First-principles data

Formula & Symmetry & Case & Functional & Result \\
\hline
Ba₃LuSb₂O₉ & No. 71 & gap: G0W0, wavelength: 285, thickness: 500 & an independent-particle absorption spectrum (r2SCAN, shifted to G0W0's gap) & calculated absorption onset relative to the band gap 0.14 eV; refractive index at 285 nm 2.26; Δn(285 nm) 0.748 \\
SiP₂OF₂ & No. 1 & gap: HSE06, wavelength: 589, thickness: 500 & an independent-particle absorption spectrum (r2SCAN+rVV10, shifted to HSE06's gap) & calculated absorption onset relative to the band gap 0.00 eV; refractive index at 589 nm 2.10; Δn(589 nm) 0.549 \\
LiGeBr₃ & No. 148 & gap: G0W0, wavelength: 589, thickness: 500 & an independent-particle absorption spectrum (r2SCAN+rVV10, shifted to G0W0's gap) & calculated absorption onset relative to the band gap 0.05 eV; refractive index at 589 nm 2.18; Δn(589 nm) 0.004 \\
Al2TeO6 & P-31m & - & an independent-particle absorption spectrum (r2SCAN+rVV10, shifted to G0W0's gap) & calculated absorption onset relative to the band gap 0.06 eV \\
Mg₆Al₆As₈S₁₅ & No. 10 & gap: HSE06, wavelength: 589, thickness: 500 & an independent-particle absorption spectrum (r2SCAN+rVV10, shifted to HSE06's gap) & calculated absorption onset relative to the band gap 0.01 eV; refractive index at 589 nm 2.73; Δn(589 nm) 0.397 \\
Na₂PdTe₂ & No. 36 & gap: own, wavelength: 589, thickness: 500 & DFT (r2SCAN) & calculated absorption onset relative to the band gap 0.53 eV; calculated Kane energy parameter of the lowest vertical band-to-band transition 0.91 eV; difference in optical absorption threshold between polarizations 0.13 eV; optical absorption coefficient α at 589 nm 49.70 per μm; theoretical maximum solar cell efficiency for a film 500 nm thick 14.1 %; refractive index at 589 nm 2.77 \\
Cs2OsWO8 & I-42m & gap: own, wavelength: 589, thickness: 500 & DFT (r2SCAN) & calculated absorption onset relative to the band gap 0.03 eV; calculated Kane energy parameter of the lowest vertical band-to-band transition 0.02 eV; difference in optical absorption threshold between polarizations 0.01 eV; optical absorption coefficient α at 589 nm 11.01 per μm; theoretical maximum solar cell efficiency for a film 500 nm thick 19.0 %; refractive index at 589 nm 1.67 \\
LiBiSe₂ & No. 166 & gap: HSE06, wavelength: 589, thickness: 500 & an independent-particle absorption spectrum (r2SCAN, shifted to HSE06's gap) & calculated absorption onset relative to the band gap 0.45 eV; difference in optical absorption threshold between polarizations 0.49 eV; optical absorption coefficient α at 589 nm 1.32 per μm; theoretical maximum solar cell efficiency for a film 500 nm thick 20.7 %; refractive index at 589 nm 4.12; Δn(589 nm) 0.332 \\